Calculated properties

FeRhCu2 (I-4m2), (100) surface, 7.3 Å film
functional: DFT-PBEsol
work function: 4.73 eV

A15 SnTa$_{3}$, Ir-for-Sn substitution (Ir$_{Sn}$), 1 in every 8 substituted
functional: HISS
density of states within about 0.4 eV of the Fermi level: 0.678 states/eV per atom

CoMnNi$_{8}$Pd$_{2}$ (P$\bar{1}$, no. 2)
functional: DFT-PBEsol
mean distance from Mn to its 12 nearest neighbours: 2.539 Å

Lu2AlNbO7 (Cm), neutral Nb interstitial, 33-atom cell
functional: AK13
net spin moment of the cell: 1 μB
largest spin moment on one atom: 0.720 μB